DFT results

r2SCAN+rVV10 gives Sc2SeTe2 (R3m) ((0001) in-plane biaxial strain of +1.2%) a computed band gap of 0.77 eV.
DD-RSH-CAM predicts that Sc2S2Se (Immm) has a computed band gap of 2.37 eV.
HSE06 predicts that ZnAl2SnO6 (R3) has a computed band gap of 4.59 eV.
HISS predicts that NiCo4Ge2 (R-3m) ((0001) in-plane biaxial strain of -0.75%) has a computed band gap of 0.00 eV.
HSE06 gives VTe2 (P-6m2) a computed band gap of 0.48 eV.
HSE06 gives CrRh2Te4 (C2/m) (-3% biaxial strain in the (100) plane) a computed band gap of 0.00 eV.
HSE06+D3(BJ) predicts that C10H18Br2N4S2Sn (P-1) (+2.4% uniaxial strain parallel to [010]) (remark: doubtful: the cells may differ in a second way, such as a distortion that only some of them made, so their differences needn't come from the stated change) has a computed band gap of 4.61 eV.
HSEsol gives Pd6In (R-3) (lattice fixed to that of Au6In) a computed band gap of 0.00 eV.
AM05 gives RbMgAuTe2 (I-4m2) (lattice fixed to that of RbMgAgTe2) a computed band gap of 0.82 eV.
mTASK predicts that K2SBr3Cl3 (Fmm2) has a computed band gap of 2.24 eV.
HSE12s predicts that Sr2RuAgZn6 (C2/m) has a computed band gap of 0.00 eV.
r2SCAN predicts that Hf3PAs (Cmcm) has a computed band gap of 0.00 eV.
HSE06 predicts that Mn2SnSe4 (I-42m) (lattice fixed to that of Mn2GeSe4) has a computed band gap of 1.71 eV.
HSE06 predicts that Cu3InS6 (Cmmm) has a computed band gap of 0.00 eV.
TASK predicts that LiS (I4/mmm) has a computed band gap of 2.71 eV.
HSE06 gives Ca3Cd2Ge4 (C2/m) a computed band gap of 0.00 eV.
PBEsol gives GaNbO4 (P1) (P1 order with 59% unlike pairs) (remark: doubtful: it relaxed to a cell whose proportions differ from the given one's by over 8%) a computed band gap of 2.32 eV.
PBEsol0 gives LaAlCl6 (C2) (on the lattice of YAlCl6) a computed band gap of 6.55 eV.
DD-r2SCANH gives Si4H8N2S2 (C2/c) a computed band gap of 5.71 eV.
r2SCANh predicts that ordered Cd0.25Hg0.75S (I-42m) has a computed band gap of 0.73 eV.
M06-SX gives ZnVPO6 (Cm) a computed band gap of 4.68 eV.
LDA gives BaTa7O9 (P4/mmm) a computed band gap of 0.00 eV.
HSE12s gives Ag2HgGeTe4 (Pmn2_1) a computed band gap of 0.37 eV.
HSE06 gives CuInBr4 (C2/m) ((100) in-plane biaxial strain of +1.2%) (remark: doubtful: the differences between the cells may be largely numerical noise or rounding) a computed band gap of 0.96 eV.